crystal  case  method  remark  C_Q (e²qQ/h) of ¹⁷O [MHz]  asymmetry parameter η of the electric field gradient tensor
a-InGaZnO<sub>4</sub> cooled at a rate of 270 × 10¹² K/s  O atom (bonded to 3 In; 3.15 Å from the defect) at an O vacancy (charge +2; the missing O was bonded to 1 In, 1 Ga and 1 Zn; nearest metals In at 1.9 Å, Zn at 2.0 Å, Ga at 2.5 Å, Ga at 3.1 Å and Ga at 3.3 Å)  DFT-r2SCAN  such values missed their lab check; a learned potential made the glass  3.74  0.88